Computed values

H_i in a-In-Si-O (In:Si = 14:1), 152-atom model no. 4 / DD-PBE0 (remark: a learned potential made the glass; not checked against measurements) / depth of the (+1/-1) level below the conduction band edge with each charge state at its most stable site and only the hydride counted at -1 -1.12 eV / depth of the thermodynamic transition level ε(+1/-1) below the CBM, using the most stable site for each charge -0.59 eV
zirconium(III) nitride (ZrN) (#225), under hydrostatic tension / r2SCAN (remark: past the first instability in r2SCAN) / engineering volume strain εV at a direction-averaged linear strain of 8% 26.0 % / engineering volume strain εV at a direction-averaged linear strain of 10% 33.1 % / engineering volume strain εV at a direction-averaged linear strain of 12% 40.5 % / engineering volume strain εV at a direction-averaged linear strain of 14% 48.2 % / engineering volume strain εV at a direction-averaged linear strain of 16% 56.1 % / engineering volume strain εV at a direction-averaged linear strain of 18% 64.3 %
gaseous osmium tetroxide (OsO4), O atom (bonded to Os; one of 4 alike), single molecule in vacuum / all-electron r2SCAN ΔSCF on r2SCAN+rVV10 geometries (remark: its lab check passed, but lacked some of these elements) / O 1s XPS peak shift in binding energy, referenced to O with 2 bonded H neighbours in H₂O vapour -0.52 eV
protolytic elimination of HCl from RhCl₃ + HBr to form RhBrCl₂ in the gas phase / ωB97X-D3(BJ) (remark: a ground state's spin is unsure) / r(Rh–Cl) of the reacting bond in the first reactant 2.16 Å / Mayer bond order of the reacting Rh-Cl bond in the first reactant 1.09 / Hirshfeld charge of Rh in the first reactant 0.47 e